Computed values

r2SCAN meta-GGA run on SnSi37 (space group R3) finished: calculated density = 2.47 g/cm^3, decomposition energy (negative if stable) = 15 meV per atom, cohesive energy = 4.62 eV atom⁻¹
r2SCAN meta-GGA run on CdP2O6 (space group I-4) finished: calculated density = 3.41 g/cm^3, decomposition energy (negative if stable) = 78 meV per atom, cohesive energy = 4.86 eV atom⁻¹ [measured: CdP2O6 (orthorhombic, P212121): density 3.88 g/cm³ (X-ray diffraction)]
DFT (PBE) run on δ-AuSn (space group P63/mmc) finished: calculated density = 10.97 g/cm^3, decomposition energy (negative if stable) = -63 meV per atom, cohesive energy = 3.29 eV atom⁻¹, electronic density of states at the Fermi level N(E_F) = 0.34 per eV per atom [measured: density 11.74 g/cm³ (δ, NiAs type)]
r2SCAN meta-GGA run on orthorhombic La2NiSb (space group Pnma, #62) finished: calculated density = 6.77 g/cm^3
DFT (PBE) run on trigonal Ba2CuS (space group P-3m1, #164) finished: calculated density = 4.40 g/cm^3, decomposition energy (negative if stable) = 89 meV per atom, cohesive energy = 3.61 eV atom⁻¹, electronic density of states at the Fermi level N(E_F) = 0.75 per eV per atom
r2SCAN+rVV10 run on monoclinic Li2ThTe3 (space group C2/m, #12) finished: calculated density = 5.94 g/cm^3, decomposition energy (negative if stable) = 12 meV per atom, cohesive energy = 4.14 eV atom⁻¹
r2SCAN+rVV10 run on monoclinic HgBe2F6 (space group C2/c, #15) finished: calculated density = 5.33 g/cm^3, decomposition energy (negative if stable) = 59 meV per atom, cohesive energy = 4.35 eV atom⁻¹
DFT (PBE) run on rock-salt LuTe (space group Fm-3m) finished: calculated density = 9.09 g/cm^3, decomposition energy (negative if stable) = 62 meV per atom, cohesive energy = 4.34 eV atom⁻¹, electronic density of states at the Fermi level N(E_F) = 0.60 per eV per atom
r2SCAN meta-GGA run on hexagonal HfZrAl4 (space group P6_3mc, #186) finished: calculated density = 6.03 g/cm^3, decomposition energy (negative if stable) = 1 meV per atom, cohesive energy = 4.96 eV atom⁻¹, electronic density of states at the Fermi level N(E_F) = 0.30 per eV per atom
r2SCAN+rVV10 run on monoclinic Rb3BS3 (space group P2_1/c, #14) finished: calculated density = 2.97 g/cm^3, decomposition energy (negative if stable) = -126 meV per atom, cohesive energy = 3.81 eV atom⁻¹
r2SCAN meta-GGA run on Rh2GaGe2 (space group P-3m1) finished: calculated density = 8.87 g/cm^3, decomposition energy (negative if stable) = 76 meV per atom, cohesive energy = 4.72 eV atom⁻¹, electronic density of states at the Fermi level N(E_F) = 0.24 per eV per atom
r2SCAN+rVV10 run on tetragonal Zr2Au (space group I4/mmm, #139) finished: calculated density = 10.04 g/cm^3, decomposition energy (negative if stable) = 3 meV per atom, cohesive energy = 5.71 eV atom⁻¹, electronic density of states at the Fermi level N(E_F) = 0.41 per eV per atom
DFT (PBE) run on 1H-CaAlSi finished: calculated density = 2.36 g/cm^3, decomposition energy (negative if stable) = 2 meV per atom, cohesive energy = 3.69 eV atom⁻¹, electronic density of states at the Fermi level N(E_F) = 0.35 per eV per atom
r2SCAN meta-GGA run on face-centered cubic Ag finished: calculated density = 10.36 g/cm^3, decomposition energy (negative if stable) = 2 meV per atom, cohesive energy = 2.87 eV atom⁻¹, electronic density of states at the Fermi level N(E_F) = 0.26 per eV per atom [measured: density 10490 kg/m³ (>99% pure), cohesive energy 284.6 kJ/mol, or 2.95 eV per atom (fcc)]
r2SCAN meta-GGA run on Na4SiO4 (space group P-1) finished: calculated density = 2.69 g/cm^3, cohesive energy = 4.54 eV atom⁻¹ [measured: density 2.5 g/cm³]
r2SCAN meta-GGA run on orthorhombic Ba(BrO3)Br (space group Cmc2_1, #36) finished: calculated density = 4.10 g/cm^3, cohesive energy = 3.32 eV atom⁻¹
r2SCAN meta-GGA run on rhombohedral ScIr4In4 (space group R-3m, #166) finished: calculated density = 12.92 g/cm^3, decomposition energy (negative if stable) = 42 meV per atom, cohesive energy = 5.11 eV atom⁻¹, electronic density of states at the Fermi level N(E_F) = 0.51 per eV per atom
r2SCAN+rVV10 run on tetragonal ThPtAuGe2 (space group I4mm, #107) finished: calculated density = 12.84 g/cm^3, cohesive energy = 5.57 eV atom⁻¹, electronic density of states at the Fermi level N(E_F) = 0.323 per eV per atom
r2SCAN meta-GGA run on trigonal TaIr3Sn5 (space group P3m1, #156) finished: calculated density = 11.90 g/cm^3, decomposition energy (negative if stable) = 29 meV per atom, cohesive energy = 5.45 eV atom⁻¹, electronic density of states at the Fermi level N(E_F) = 0.38 per eV per atom
r2SCAN+rVV10 run on α-AgGaO2 finished: calculated density = 7.35 g/cm^3, decomposition energy (negative if stable) = -67 meV per atom, cohesive energy = 4.44 eV atom⁻¹
r2SCAN meta-GGA run on TmNi4B (space group P6/mmm) finished: calculated density = 9.66 g/cm^3, decomposition energy (negative if stable) = -21 meV per atom, electronic density of states at the Fermi level N(E_F) = 0.37 per eV per atom
r2SCAN meta-GGA run on orthorhombic La3Cu4Ge4 (space group Immm, #71) finished: calculated density = 7.18 g/cm^3, decomposition energy (negative if stable) = -3 meV per atom, cohesive energy = 4.58 eV atom⁻¹, electronic density of states at the Fermi level N(E_F) = 0.38 per eV per atom
r2SCAN+rVV10 run on orthorhombic BaAgScTe3 (space group Pnma, #62) finished: calculated density = 6.06 g/cm^3, decomposition energy (negative if stable) = -17 meV per atom, cohesive energy = 4.22 eV atom⁻¹
r2SCAN meta-GGA run on tetragonal NaLuF4 (space group P4/mmm, #123) finished: calculated density = 6.00 g/cm^3, decomposition energy (negative if stable) = 20 meV per atom, cohesive energy = 5.40 eV atom⁻¹